DFT results

K2CN4O5 (P21/c) was studied in r2SCAN meta-GGA, where its mean net atomic charge of K from Bader analysis equals 0.89 e, its mean net atomic charge of C from Bader analysis equals 1.86 e, its mean net atomic charge of N from Bader analysis equals -0.01 e and its mean net atomic charge of O from Bader analysis equals -0.72 e.

AuCrTe2 (R-3m) was studied in r²SCAN+rVV10, where its elastic stiffness constant C$_{11}$ equals 69.5 GPa, its elastic stiffness constant C$_{12}$ equals 25.5 GPa, its elastic stiffness constant C$_{13}$ equals 40.8 GPa, its elastic stiffness constant C$_{33}$ equals 220 GPa, its elastic stiffness constant C$_{44}$ equals 4.3 GPa and its elastic stiffness constant C$_{14}$ equals 1.8 GPa.

Within r2SCAN meta-GGA, Y₂CuN (Cmcm, no. 63) is found to have a volume scaling exponent of the magnetic moment of 5.22 and a bulk modulus B of 97.6 GPa.

Within HSE06 hybrid DFT, SSe$_2$Y$_4$ (R$\bar{3}$m) is found to have a calculated E$_g$ of 0.00 eV.

Within r2SCAN meta-GGA, Fe6GaSi (P4/mmm) is found to have a mean net atomic charge of Fe from Bader analysis of 0.04 e, a mean net atomic charge of Ga from Bader analysis of -0.03 e and a mean net atomic charge of Si from Bader analysis of -0.23 e.

Within r²SCAN+U+rVV10 shifted to the HSE06 gap, Cl$_4$Cs$_2$Mn (P2$_1$/m) is found to have a refractive index n$_b$ at 589 nm of 1.67, a refractive index at 589 nm at 51° to the c axis of 1.67 and an index of refraction at 30° to the a-axis for a wavelength of 589 nm of 1.68.

Li3Ce2AgS6 (C2/m) was studied in r2SCAN meta-GGA, where its effective mass of holes in the c direction equals 0.38 mₑ and its hole effective mass along b equals 1.2 mₑ.

Within r2SCAN meta-GGA, ScNb2Pt9 (P4/mmm) is found to have a g(E$_F$) of 0.63 per eV per atom.

Within r2SCAN meta-GGA, CuLaSi (P6$_3$/mmc) is found to have a real dielectric function ε$_1$(633 nm) of 2.8 and an imaginary part of the relative permittivity at 633 nm of 13.

Within r2SCAN meta-GGA, AgSe$_2$Te (I4mm) is found to have a mean net atomic charge of Ag from Bader analysis of 0.39 e, a mean net atomic charge of Te from Bader analysis of 0.40 e and a mean net atomic charge of Se from Bader analysis of -0.39 e.

Within r2SCAN meta-GGA, LaPdGe (I41md) is found to have a C$_{abs}$/V of a small sphere in water (400–700 nm) of 21 μm²/μm³ and a C$_{abs}$/V of a small sphere in water (700–1350 nm) of 6.0 μm²/μm³.

PbFeP2O7 (P21/c) was studied in r²SCAN+U, where its volume equals 13.1 Å^3/atom.

Within r2SCAN meta-GGA, Hf3Au4Sn4 (I-42m) is found to have an average QTAIM atomic volume of Hf of 15.4 Å3, an average QTAIM atomic volume of Au of 28.7 Å3 and an average QTAIM atomic volume of Sn of 25.7 Å3.

AsSn$_2$Te (P$\bar{3}$m1) was studied in r²SCAN+rVV10, where its E$_{form}$ equals -0.14 eV per atom.

Within r2SCAN meta-GGA, AsCoNi (Pnma) is found to have a real dielectric function ε$_1$(633 nm) of 3.8 and an imaginary part of the relative permittivity at 633 nm of 25.

Fe$_{10}$Si$_2$Zr (Immm) was studied in r2SCAN meta-GGA, where its shortest Fe–Fe distance equals 2.35 Å, its closest Fe–Si contact distance equals 2.39 Å and its closest Zr–Fe contact distance equals 2.90 Å.